| formula | system | functional | remark | Voronoi spin population of the atom [electrons] |
|---|---|---|---|---|
| diamond cubic Si | Sn_Si–V_Si, charge +1, spin 1/2, about C2h symmetry, nucleus: Si with 4 Si at 2.36 to 2.39 Å, 3.92 Å from the atom with the most spin, mean of 2 alike | DD-PBE0 on HSE06 geometries | sensitive to the k-mesh | 0.014 |